DFT results

We ran LAK on r2SCAN geometries on InAlP2 (P-4m2) with Si on 12.5% of the Al sites (1.4×10²¹ cm⁻³) (ordered alloy, periodic array of neutral dopants, at the undoped r2SCAN lattice, no spin-orbit coupling) (remark: not checked against measurements) and found that its number of free electrons per dopant is 1.